AcBC2N2 (space group R-3m) | DFT (r2SCAN) | formation energy from the elements -0.3 eV atom⁻¹
B2BeRe4W2 (space group Pbcn) | DFT (r2SCAN) | modulus of rigidity (G) 189 GPa | elastic modulus 482 GPa
HgK2O2 (space group I4/mmm) | r2SCAN+rVV10 | modulus of rigidity (G) 16 GPa | elastic modulus 43 GPa
Be9Ni8Tm2 (space group R-3m) | DFT-PBE | bulk modulus K 139 GPa
α-AgVO3 (space group C2/c) | r2SCAN+rVV10 | formation energy from the elements -1.9 eV atom⁻¹
Rb2MgPb (space group P4/nmm) | DFT (r2SCAN) | density 3.43 g/cm3 | E_compound − E_competing phases 2 meV atom⁻¹ | cohesive energy per atom 1.69 eV atom⁻¹ | density of states at the Fermi level 0.78 per eV per atom
C2CaN2Pt (space group Amm2), compare: mixture | DFT-PBE | volume per atom (PBE) 19.34 Å3/atom | GGA-PBE formation energy E_form -0.360 eV atom⁻¹
Sr3Mn2O7 (space group I4/mmm) | DFT (r2SCAN) | modulus of rigidity (G) 95.3 GPa | elastic modulus 237 GPa
B3CrTa (space group Cmcm) | DFT-PBEsol | formation energy from the elements -0.7 eV atom⁻¹
AlN | r2SCANh | magnetic moment 0.0 Bohr magnetons per atom
IrO4V (space group Pc) | DFT (r2SCAN) | density 8.36 g/cm3 | E_compound − E_competing phases 14 meV atom⁻¹ | cohesive energy per atom 5.65 eV atom⁻¹
Ni3Zn (space group Pm-3m) | DFT (r2SCAN) | magnetic moment 0.4 Bohr magnetons per atom
S12Sn2Ti5 (space group P2/m), start: r²SCAN | GW (G0W0 from r2SCAN) | calculated band gap E_g 1.0 eV
Hf3Os3W2 (space group P6_3/mcm) | DFT-PBE | density 17.24 g/cm3 | cohesive energy per atom 7.92 eV atom⁻¹ | density of states at the Fermi level 1.05 per eV per atom
GdIrSn (space group P-62m) | r2SCAN+rVV10 | bulk modulus K 131 GPa
RbMn3O6 (space group C2/m) | r2SCAN+U | formation energy from the elements -2.0 eV atom⁻¹